Task: estimate the MACE-MPA-0 (machine-learned potential) result for FeMnNi5Pd (P4/mmm) (+0.8% biaxial strain parallel to (100)).
Answer: total energy per atom referenced to zero strain 1.200 meV atom⁻¹ and direction-averaged in-plane stress σip (positive for tension) 1.972 GPa

Q: What does PBEsol give for AlO3Sc (Cm) (uniaxial strain ∥ [100]: -2.4%)?
A: The total energy per atom referenced to zero strain is 2.395 meV atom⁻¹ and the uniaxial stress (tension positive) is -2.911 GPa.

Task: estimate the SevenNet-l3i5 (machine-learned potential) result for GeSiSn (Cm) (+1.6% biaxial strain parallel to (100)).
Answer: total energy per atom referenced to zero strain 3.944 meV atom⁻¹ and direction-averaged in-plane stress σip (positive for tension) 1.492 GPa

Q: What does PET-OMAD-S (machine-learned potential) give for N5Nb2Ti3 (R-3m) (-1.6% biaxial strain parallel to (10-10))?
A: The total energy per atom referenced to zero strain is 7.669 meV atom⁻¹ and the direction-averaged in-plane stress σip (positive for tension) is -7.816 GPa.

Q: What does Stillinger-Weber (force field) give for ordered CdS0.5Te0.5 (R3m) (uniaxial strain ∥ [1-100]: +3%)?
A: The total energy per atom referenced to zero strain is 5.304 meV atom⁻¹ and the uniaxial stress (tension positive) is 1.984 GPa.

Task: estimate the PBE result for ordered Mg0.25Zn0.75O (P3m1) (+0.5% biaxial strain parallel to (0001)).
Answer: total energy per atom referenced to zero strain 0.355 meV atom⁻¹ and direction-averaged in-plane stress σip (positive for tension) 1.015 GPa

Task: estimate the Tersoff (force field) result for ordered Ge0.25Si0.75 (R3m) (+1% biaxial strain parallel to (0001)).
Answer: total energy per atom referenced to zero strain 2.635 meV atom⁻¹ and direction-averaged in-plane stress σip (positive for tension) 2.019 GPa

Q: What does PBE+D3(BJ) give for AsP2Sb (P1) ([010], [100] shear strain component = +4.5%)?
A: The total energy per atom referenced to zero strain is 9.699 meV atom⁻¹ and the shear stress component is 3.216 GPa.

Q: What does PET-MAD-S 1.6 (machine-learned potential) give for an isolated sheet of MoO3 (biaxially strained in plane by +0.5%)?
A: The total energy per atom referenced to zero strain is 0.414 meV atom⁻¹ and the mean in-plane 2D stress (positive = tensile) is 0.731 N/m.

Q: What does EAM (force field) give for C14 Fe2Ti (uniaxial strain ∥ [0001]: +2.4%)?
A: The total energy per atom referenced to zero strain is 5.311 meV atom⁻¹ and the uniaxial stress (tension positive) is 5.332 GPa.

Task: estimate the Tersoff (force field) result for SiGe3 (P-6m2) (+2% uniaxial strain along [1-100]).
Answer: total energy per atom referenced to zero strain 3.910 meV atom⁻¹ and uniaxial stress (tension positive) 2.850 GPa

Task: estimate the PBE result for a sheet of Sb2SeTe2 (-0.5% biaxial strain in its plane).
Answer: total energy per atom referenced to zero strain 0.417 meV atom⁻¹ and mean in-plane 2D stress (positive = tensile) -0.402 N/m